First-principles data

Task: estimate the r2SCAN+rVV10 result for a C atom (bonded to 2 H and 2 C; one of 2 alike) of intact adsorbed Ru(EtCp)2 on bare Mo(110) (coverage 0.89 per nm²) (remark: partly dissociated, with a bond stretched by over 18%).
Answer: d_C-H 1.10 angstrom, shortest C–C bond 1.50 angstrom, maximum C–C bond length 1.52 angstrom and vertical position with respect to the top non-H surface atom prior to adsorption 3.8 angstrom

Task: estimate the a mean-field microkinetic model on rev-vdW-DF2 (worse than guessing on published processes) result for thermal ALD of NbSi2 on Si-terminated NbSi2(10-12) from NbBr5, then SiH4 (doses: 10 Pa for 2 s then 100 Pa for 10 s, with 5 s purges) (remark: this model missed its lab check; some by-products' volatility is assumed; whether it grows is reversed if a metal atom can join or leave the film with one halogen; saturation is unsure, as dense layers rebuild the surface; etching; that may be false, as this functional puts deposition too far uphill; the amount may depend on the film's assumed reach).
Answer: net Nb growth per cycle at 200 °C -1.7 atoms/nm², net Si growth per cycle at 200 °C -3.4 atoms/nm², net Nb growth per cycle at 300 °C -5.0 atoms/nm², net Si growth per cycle at 300 °C -10 atoms/nm², net Nb growth per cycle at 400 °C -5.0 atoms/nm² and net Si growth per cycle at 400 °C -10 atoms/nm²

Task: estimate the optB88-vdW//rev-vdW-DF2 result for the reaction Cu(dmap)2* → Cu(dmap)* + dmap* on Al-terminated θ-CuAl2(001) precovered with 15.9 Al per nm² (1.83 nm² cell, dmap: 1-dimethylamino-2-propoxide) (remark: the same calculation in rev-vdW-DF2 missed its lab check on clean surfaces' barriers; an adsorbed state may be short-lived; the surface itself rearranges).
Answer: activation energy (Ea) relative to the adsorbed reactant state 0.12 eV

Task: estimate the DLPNO-CCSD(T)/CBS//B3LYP-D4 plus ωB97M-V/SMD solvation result for the aqueous reaction HBr + Hf(OH)3(OHf(OH)3) → HfBr(OH)3 + Hf(OH)4 (undissociated molecules at 1 mol/L in pure water, no explicit solvent) (remark: checked against only a few measurements).
Answer: ΔG of reaction (25 °C) -28.4 kJ/mol

Task: estimate the HSE06 result for wurtzite GaN in which Zn replaces 18.8% of the cations and 6.25% of the N sites are left vacant for charge compensation (zero external stress, random alloy modelled by one Ga39Zn9N45 SQS) (remark: the same calculation in r2SCAN+rVV10 missed its lab check).
Answer: ion-clamped dielectric constant perpendicular to c 5.19 and high-frequency dielectric constant parallel to the c axis 5.36

Q: What does HSE06 ΔSCF on r2SCAN+rVV10 geometries give for a surface Ga atom (bonded to 3 N, and to O of the adsorbate; level with the adsorbate-free surface's top heavy atom) beside the adsorbed product of the step MoO2Cl2 → MoO2Cl* + Cl* on bare GaN(10-10) surface (adsorption density 1.01 nm⁻²) (remark: its lab check passed, but had no case like this; its calibration, in a metal, may not carry over; the product may have lower forms)?
A: The Ga 2p3/2 XPS binding energy referred to the vacuum level of the surface before adsorption and calibrated to a single measured peak is 1121.71 eV.

Task: estimate the ωB97M-V//ωB97X-D3(BJ) result for gaseous SiH2(tBu) (name: (tert-butyl)dihydridosilicon).
Answer: adiabatic electron affinity 1.39 eV

Task: estimate the r²SCAN result for Mn at the (10-12)[1-210] symmetric tilt grain boundary in hcp Ru (substituting for Ru, 2.92 solute atoms per nm²) (remark: the functionals differ on the solute's moment).
Answer: μ(Mn solute) 2.76 Bohr magnetons

Q: What does r2SCAN+rVV10 give for the reaction O-H* + Hf(NEtMe)4 → O-Hf(NEtMe)3* + HNEtMe (first ligand exchange) on OH-terminated α-Al2O3(0001) with a bridging-OH coverage of 15.3 per nm² (lateral cell area of 1.37 nm²) (remark: other bonds change too)?
A: The ΔZPE of reaction (separated reactants → separated products) is 0.00 eV.

Q: What does r2SCAN+rVV10 give for the reaction N-H* + Ti(OiPr)4 → N-Ti(OiPr)3* + iPrOH (first ligand exchange) on β-Si3N4(0001) with mixed NH2 (6.0 per nm²) and NH (6.0 per nm²) termination (lateral cell area of 1.50 nm²)?
A: The d_Ti-N (new bond, final state) is 1.91 angstrom.

Task: estimate the PBEsol on rescaled r2SCAN geometries result for a suspended (100)-oriented film, 1.28 nm in thickness, of Ni1 Si1 in Pnma (slab of 20 atomic layers cleaved to leave Si 0.87 Å above the underlying Ni plane on each face).
Answer: N(EF) 0.440 states/(eV atom)

Task: estimate the r2SCAN+rVV10//rev-vdW-DF2 result for the reaction WO2F2* → WO2F* + F* on W(110) (remark: this method puts whole depositions too far uphill).
Answer: ΔE_rxn (species adsorbed separately) -0.09 eV

Q: What does r2SCAN+rVV10 on rev-vdW-DF2 geometries give for single Pt atom on freestanding 1H-TaS2 monolayer with one S vacancy in the top S layer (remark: not checked against measurements; from below, a trap on the path costs more to leave; noisy, as this method makes the sheet falsely magnetic)?
A: The activation energy for passing through the sheet from above, starting from the landing site is 3.07 eV and the ΔE‡ for upward passage through the sheet, relative to the landing site on the lower face is 1.41 eV.

Q: What does r2SCAN+rVV10 give for an inhibitor layer of FC6H4NH2 (bound by FC6H4NH2 + OH* → C6H5NF* + H2O) on amorphous SiO2 film surface with an areal OH density of 4.1/nm² (surface cell area 1.45 nm², 0.7 molecules nm⁻²) (remark: one patch of a glass that a learned potential made; the slab has a lower form; this layer may not form)?
A: The E_HOMO − E_vac of the slab is -5.46 eV and the conduction band minimum of the slab relative to vacuum is -1.70 eV.

Task: estimate the RPBE ΔSCF on r2SCAN+rVV10 geometries result for a surface Ti atom (bonded to 5 N, and to F of the adsorbate; level with the adsorbate-free surface's top heavy atom; one of 4 alike) beside intact adsorbed MoF6 on bare TiN(100) surface (adsorption density 0.86 nm⁻²) (remark: its lab check passed, but had no case like this; its calibration, in a metal, may not carry over).
Answer: Ti 2p3/2 binding energy (referenced to the Fermi level, calibrated to one measured line) 454.95 eV

Q: What does ωB97X-D3(BJ) give for the gas-phase ligand exchange MoF5 + BH3 → MoHF4 + BH2F?
A: The interatomic distance R(Mo-H) of the newly created bond in the first product is 1.65 angstrom, the MBO of the newly formed Mo–H bond in product 1 is 0.97, the q_Hirshfeld(Mo) in product 1 is 0.96 e, the interatomic distance R(B-F) of the newly created bond in the second product is 1.32 angstrom, the Mayer's bond order for the new boron-fluorine bond in the second-listed product is 1.21 and the Hirshfeld charge on B in the second product is 0.26 e.

Q: What does DD-RSH-CAM give for interstitial nitrogen in CuAu-ordered GaAlAs2 (ordered alloy) (remark: a lower state may be missing; this method missed its lab check)?
A: The highest stable defect charge state is 1 e and the minimum stable charge q_min is -1 e.

Q: What does transition-state theory on rev-vdW-DF2//r2SCAN+rVV10 give for the etch step (*Ge)2SiCl2 + Cl(g) → (*Ge)SiCl3 + *Ge• (Cl• breaking the Si-Ge back bond, from the Si side; once the site has reacted with 1 Cl2; Ge in place of two of the site's Si neighbours) on Si(100)-(2×1) slab fully Cl-capped at the dimers, one Cl per dimer atom (A = 1.18 nm² per surface cell) (remark: r2SCAN+rVV10 missed its lab check on barriers; includes the strain of a crowded layer; semilocal DFT tends to lower or remove radicals' barriers; the path was followed in a higher electronic state; the saddle may be that of another motion)?
A: The log10 of the surface reaction rate constant in s⁻¹ at 25 °C, from the adsorbed state is 11.0, the log10 of the surface reaction rate constant in s⁻¹ at 250 °C, from the adsorbed state is 11.5 and the log10 of the surface reaction rate constant in s⁻¹ at 600 °C, from the adsorbed state is 11.7.

Q: What does LAK on r2SCAN geometries give for a Zn atom (bonded to 4 O; 3.92 Å from the defect) at interstitial H (charge -1; as H on metal; nearest metals Ga at 1.5 Å, Zn at 2.2 Å, Zn at 2.3 Å, Zn at 2.9 Å and Zn at 3.4 Å) in amorphous Ga-Zn oxide (Ga:Zn = 1:2) (remark: such values missed their lab check; a learned potential made the glass; usually not the lowest form at this charge)?
A: The ⁶⁷Zn NQCC (C_Q) is -12.7 MHz.

Q: What does r2SCAN-D4//ωB97X-D3(BJ) give for gaseous MoCp(CO) (name: carbonyl(cyclopentadienyl)molybdenum) (remark: a ground state's spin is unsure)?
A: The electronic energy of the sextet relative to the doublet is 0.00 eV and the electronic energy of the S = 3/2 state relative to the S = 1/2 state is 0.28 eV.

Q: What does r²SCAN give for non-polar orthorhombic (Pbcn) HfO2 with La on 6.25% of the cation sites and F on 3.12% of the anion sites (stress-free, one quasi-random Hf30La2O62F2 cell) (remark: not checked against measurements)?
A: The short lattice constant of the pseudocubic cell is 4.967 angstrom, the bpc (apc ≤ bpc ≤ cpc) is 5.248 angstrom and the longest cell edge in the pseudocubic setting is 5.760 angstrom.

Q: What does ωB97M-V//ωB97X-D3(BJ) give for the gas-phase ion-pair formation e⁻ + SO2H2 → HSO2⁺ (rearranged) + H⁻ + e⁻ (remark: not checked against measurements)?
A: The Eth (thermochemical, 0 K) is 9.95 eV.

Q: What does rev-vdW-DF2 give for the reaction AlHF* → AlH* + F* on Al/Co-terminated CoAl(110) (remark: this method puts whole depositions too far uphill)?
A: The ΔE_rxn (species adsorbed separately) is 1.44 eV.

Task: estimate the RPBE result for RuAl(110)/TiN(111) CSL heterointerface (Ti-terminated TiN) with interstitial B (area per solute 1.64 nm², supercell with 13:21 surface cells, rotation angle 11.3°, in-plane strains in TiN of 1.7% and -1.2%) (remark: not checked against measurements; an idealized interface, with no sites tried inside the TiN).
Answer: minimum segregation energy over all sites, referenced to an interstitial site in bulk RuAl (negative = attractive) -0.95 eV